DFT results

At the r2SCAN+rVV10 level, vacancy-compensated Mg-doped Pca2₁ Hf0.5Zr0.5O2, Mg on 3.12% of cation sites and vacancies on 1.56% of O sites ((111) film at 0% biaxial strain, one quasi-random Zr16Hf15MgO63 cell, uniform polarization reversal with the polar and spacer layers swapping roles) (remark: not checked against measurements) shows a polarization switching barrier of 57.8 meV per formula unit, a total energy change on polarization reversal with the dopant configuration frozen of 18.0 meV per formula unit, a Ps along c (ΔP/2) of 50.4 μC/cm2 and a spontaneous polarization Ps perpendicular to the film plane of 29.4 μC/cm2.

At the PBE0-D3(BJ) level, the gas-phase reaction [Al(iPr)3]2 → 2 Al(iPr)3 shows a ΔH_diss at 298 K of 93.3 kJ mol⁻¹ and a molar reaction entropy Δ_rS_m at 298 K and 1 bar of 273 J/(mol K).

At the HSE level, the point defect Co(Sn) in rutile stannic oxide (P4_2/mnm, tetragonal) shows a nearest-neighbour Co–O distance, charge state +3 of 1.76 Å, a Co dopant offset from the lattice site at q = +3 of 0.27 Å, a nearest-neighbour Co–O distance, charge state 0 of 1.92 Å, a Co dopant offset from the lattice site at q = 0 of 0.00 Å, a nearest-neighbour Co–O distance, charge state -1 of 2.01 Å and a Co dopant offset from the lattice site at q = -1 of 0.00 Å.

At the r²SCAN level, the point defect Co(Rh) in RhSi (rhodium silicide) (Pnma, orthorhombic) (remark: not checked against measurements; it's magnetic in only some functionals) shows an E_f − E_f,min for Co sites, Rh-rich limit bounded by zero native defect formation energy of 1.65 eV, an E_f − E_f,min for Co sites, Si-rich limit bounded by zero native defect formation energy of 0.00 eV and a defect formation energy relative to the lowest-energy Co site, with chemical potentials halfway between their extremes of 0.00 eV.

According to ωB97X-D3(BJ), gaseous GaMe3(AsH3)⁺ (doublet, cation of: (arsine)trimethylgallium) has a q_Hirshfeld(Ga) of 0.48 e, a minimum Hirshfeld partial charge on any one CH3 ligand of -0.06 e, a maximum Hirshfeld charge on a single methyl ligand of 0.22 e, a Hirshfeld charge on the arsine ligand of 0.41 e, a Hirshfeld atomic spin population of gallium of 0.13 and a lowest spin population on any one methyl ligand from Hirshfeld analysis of 0.05.

At the transition-state theory on r2SCAN on r2SCAN+rVV10 geometries level, one CO molecule in hydrogenated amorphous silicon carbon nitride (SiCN:H) with 39 at.% H (model composition Si36N22C28H54) (remark: not checked against measurements; the glass is a bond-switching model; for the intact gas, which may also react with the glass; uncertain by an order of magnitude or more; a real film may be far more permeable; in some cells the gas only turns or shifts at the saddle) shows a log₁₀[P/(mol m⁻¹ s⁻¹ Pa⁻¹)] for the dilute gas at 25 °C, 5-cell median of -26.6, a log₁₀[P/(mol m⁻¹ s⁻¹ Pa⁻¹)] for the dilute gas at 200 °C, 5-cell median of -22.3 and a log₁₀[P/(mol m⁻¹ s⁻¹ Pa⁻¹)] for the dilute gas at 400 °C, 5-cell median of -20.1.

According to TASK, interstitial oxygen near the interface between amorphous Al2O3 and the underlying amorphous InGaZnO4 (0.5 Å into the amorphous InGaZnO4 from interface 1, bonded to 1 O at charge +2, bonded to 2 Ga + 1 Zn at charge -2) (remark: one site in one model; the glass itself may hold the carrier; includes a wider rearrangement of the stack; the defect moves or rebonds away from this site; not converged with the cell's size; the same calculation in HSE06 missed its lab check) has an ε(0/-2) − E_VBM, a-InGaZnO4 of 0.20 eV.

At the HSE06 on r2SCAN geometries level, an O atom (bonded to 3 In and 1 Zn; 2.97 Å from the defect) at interstitial H (charge +1; as a hydroxyl; nearest metals Zn at 2.3 Å, Zn at 2.4 Å, Zn at 2.8 Å, In at 2.9 Å and Zn at 2.9 Å) in amorphous multicomponent oxide with In, Ga and Zn cations in a mole ratio of 4:2:3 (remark: such values missed their lab check; a learned potential made the glass) shows a ¹⁷O NMR quadrupolar coupling parameter C_Q of 3.10 MHz.

At the r2SCAN+rVV10 level, the etch step (*O)SiF3 + HCl(g) + H2O(g) → *OH + H2O(g) + SiClF3(g) (HCl breaking the last Si-O back bond, with H2O as the proton's relay; once the site has reacted with 1 HF) on α-quartz SiO2(0001) with 9.7 geminal silanols per nm² (1.44 nm² cell) (remark: this method missed its lab check on barriers; a better way to the gas may need less; a proton is already shared or passed in the adsorbed state) shows an overall energy barrier (largest increase from any state to a subsequent one, including desorption) of 1.86 eV.

At the CCSD(T)//ωB97X-D3(BJ) level, the gas-phase ligand exchange AlF3 + SiH2Cl2 → AlHF2 + SiHCl2F (remark: not checked against measurements) shows a singlet TS enthalpy relative to isolated reactants (T = 298 K) of 36.2 kJ mol⁻¹.

At the HSE level, the point defect Y(Si) in Si (silicon) (in its lowest form at each charge) shows a (0/-1) charge transition level above the VBM at -1.5% hydrostatic volume change of 0.477 eV, a (0/-1) charge transition level above the VBM at +1.5% hydrostatic volume change of 0.512 eV, a (0/-1) transition level above the valence band maximum under -2% biaxial (001) in-plane strain, for the lowest-energy orientation of 0.419 eV, a (0/-1) transition level above the valence band maximum under +2% biaxial (001) in-plane strain, for the lowest-energy orientation of 0.414 eV, a (0/-1) charge transition level above the VBM at -1% strain under uniaxial stress along [110], most favorable defect orientation of 0.414 eV and a (0/-1) charge transition level above the VBM at +1% strain under uniaxial stress along [110], most favorable defect orientation of 0.483 eV.

At the PBE0-D3(BJ)/SMD//B3LYP-D4 with no outer waters level, the aqueous conversion of [TeCl2(OH)2(H2O)] (distorted square pyramidal, singlet) to [TeCl2(OH)2] (seesaw, singlet) (balanced by liquid water) (remark: not checked against measurements) shows a standard Gibbs free energy change at 25 °C of -4.7 kJ mol⁻¹.